Computed values

Crystal, Case, Functional, Remark, Thermodynamically stable charge state for all Fermi levels in the gap of bixbyite In2O3 [e]
an O vacancy near the interface of amorphous Al2O3 on bixbyite In2O3(001), 2.4 Å into the bixbyite In2O3 from interface 1, HSE, one site in one model; shallow levels aren't counted, 2